{"formula": "CdS", "sg": "#186", "case": "Cl-for-S substitution (ClS), Wyck. 2b, frac. coords. 1/3 2/3 0.44", "xc": "r2SCAN+rVV10 with HSE06 band edges", "(+1/0) charge transition level above the VBM [eV]": 2.15, "(+1/0) charge transition level below the CBM [eV]": 0.03}
{"formula": "BiMnS2Cl", "sg": "#62", "case": "(100)-oriented surface, outermost layer half a plane of S, subsurface Bi, from the bulk band edges", "xc": "hybrid DFT (HSE06)", "electron affinity [eV]": 3.18}
{"formula": "Ca3WO6", "sg": "#148", "case": "La-for-Ca substitution (LaCa)", "xc": "r2SCAN with HSE06 band edges", "remark": "further charges may be stable", "N_unpaired (q = +1)": 0.00, "N_unpaired (q = 0)": 1}
{"formula": "W2MoSe6", "sg": "P-6m2", "case": "Ni on W's site, in the growth that favours it most", "xc": "r2SCAN+rVV10 with HSE06 band edges", "defect formation enthalpy with the Fermi energy at midgap [eV]": 2.39}
{"formula": "YPtGe", "sg": "Pnma", "case": "(101) surface, ending in Y2PtGe over Pt", "xc": "DFT (r2SCAN)", "displacement of surface germanium atoms away from the middle of the slab [Å]": -0.02, "displacement of surface platinum atoms away from the middle of the slab [Å]": -0.40}
{"formula": "monoclinic ZrO2", "sg": "P21/c", "case": "C on O's site next to Sr on Zr's site", "xc": "hybrid DFT (HSE06)", "remark": "shallow levels aren't counted", "lowest stable net charge [e]": -4}
{"formula": "Bi2ZnZrO6", "sg": "#146", "case": "hole self-trapping", "xc": "DFT (r2SCAN)", "polaron binding energy [eV]": 0.51, "height of the level above the top of the valence band [eV]": 1.24, "energy cost of the lattice distortion [eV]": 0.73}
{"formula": "MgGe2O5", "sg": "P-1", "case": "F on O's site, site 2i at 0.12 0.95 0.25, in the growth that favours it most", "xc": "r2SCAN with HSE06 band edges", "remark": "further charges may be stable", "formation energy E_f of the defect with charge +1 for a Fermi level at the top of the valence band [eV]": -2.33, "formation energy E_f of the defect with charge -1 for a Fermi level at the top of the valence band [eV]": 7.08}
{"formula": "Ruddlesden–Popper Sr3Ti2O7", "sg": "#139", "case": "(101)-oriented surface, outermost layer half a plane of Sr, subsurface O, Sr and O", "xc": "DFT (r2SCAN)", "displacement of surface strontium atoms away from the middle of the slab [Å]": -0.27}
{"formula": "C54 TiSi2", "sg": "Fddd", "case": "(111) surface, ending in Si over Si and Ti", "xc": "DFT (r2SCAN)", "half the trace of the surface stress tensor (tensile positive) [N/m]": 1.3}
{"formula": "YLuO3", "sg": "#206", "case": "configurationally random alloy", "xc": "DFT (r2SCAN)", "cell volume per atom [Å^3/atom]": 14.4}
{"formula": "ScNbCo2Bi2", "sg": "Pmn21", "case": "(001) surface, ending in Co over ScBi, from the bulk band edges", "xc": "hybrid DFT (HSE06)", "electron affinity [eV]": 3.04}